Within PBEsol, HoAs2O4I in P4/mmm, #123 is found to have a density of 6.984 g/cm³, a mean distance to the nearest neighbour of 2.243 Å, a lattice constant a of 3.669 Å, a lattice constant c of 8.933 Å and a mean distance from the As site to its 4 nearest neighbours of 2.043 Å.

Within r2SCAN+rVV10, HfPt2SSe5 in P3m1, #156 is found to have a density of 8.236 g/cm³, a mean distance to the nearest neighbour of 2.541 Å, a lattice constant a of 3.698 Å, a lattice constant c of 16.95 Å and a mean distance from the Hf site to its 6 nearest neighbours of 2.656 Å.

Within PBEsol, ErAgIn in P-62m, #189 is found to have a density of 9.354 g/cm³, a mean distance to the nearest neighbour of 2.936 Å, a lattice constant a of 7.265 Å, a lattice constant c of 4.544 Å and a mean distance from the In site to its 9 nearest neighbours of 3.005 Å.

MgGa2SiAs4 in Aem2, #39 was studied in HSE06, where its density equals 4.409 g/cm³, its mean distance to the nearest neighbour equals 2.406 Å, its lattice constant a equals 8.029 Å, its lattice constant b equals 7.986 Å and its lattice constant c equals 11.55 Å.

Within r²SCAN, La3Ag2NiGa2Sn in Ima2, #46 is found to have a density of 7.533 g/cm³, a mean distance to the nearest neighbour of 2.865 Å, a lattice constant a of 8.421 Å, a lattice constant b of 13.19 Å and a lattice constant c of 7.533 Å.

Within r²SCAN, Mo2Ga3Si in Fdd2, #43 is found to have a density of 6.906 g/cm³, a mean distance to the nearest neighbour of 2.590 Å, a lattice constant a of 5.221 Å, a lattice constant b of 17.04 Å, a lattice constant c of 9.282 Å and a mean distance from the Mo site to its 10 nearest neighbours of 2.649 Å.

Within r²SCAN, Cu2ZnTiS2Se2 in P1 is found to have a density of 4.719 g/cm³, a mean distance to the nearest neighbour of 2.321 Å, a lattice constant a of 5.459 Å, a lattice constant b of 5.464 Å, a lattice constant c of 6.676 Å and a mean distance from the Ti site to its 4 nearest neighbours of 2.360 Å.

NaAgF3 in Pm-3m, #221 was studied in PBEsol, where its density equals 4.009 g/cm³, its mean distance to the nearest neighbour equals 2.311 Å, its lattice constant a equals 4.269 Å and its mean distance from the Na site to its 12 nearest neighbours equals 3.019 Å.

Zn5CdGeO8 in Immm, #71 was studied in HSE06, where its density equals 6.521 g/cm³, its mean distance to the nearest neighbour equals 2.036 Å, its lattice constant a equals 6.032 Å, its lattice constant b equals 6.228 Å, its lattice constant c equals 8.676 Å and its mean distance from the Ge site to its 6 nearest neighbours equals 1.910 Å.

Within PBEsol, NaLi3Ta4O12 in Im-3, #204 is found to have a density of 7.374 g/cm³, a mean distance to the nearest neighbour of 2.032 Å, a lattice constant a of 7.561 Å and a mean distance from the Na site to its 12 nearest neighbours of 2.679 Å.

Zr4NiPd3Sb4 in Fmm2, #42 was studied in r2SCAN+rVV10, where its density equals 7.648 g/cm³, its mean distance to the nearest neighbour equals 2.685 Å, its lattice constant a equals 6.292 Å, its lattice constant b equals 8.489 Å, its lattice constant c equals 20.00 Å and its mean distance from the Sb site to its first shell of neighbours equals 2.710 Å.

V9Cr4 in R-3m, #166 was studied in PBEsol, where its density equals 6.686 g/cm³, its mean distance to the nearest neighbour equals 2.399 Å, its lattice constant a equals 4.773 Å, its lattice constant c equals 25.16 Å and its mean distance from the Cr site to its first shell of neighbours equals 2.798 Å.